DFT results

triclinic Ga11NaS18 [#1]
functional: r2SCAN+rVV10
calculated largest gap near E_F: 2.148 eV
calculated energy separation between the highest filled and lowest empty states: 2.148 eV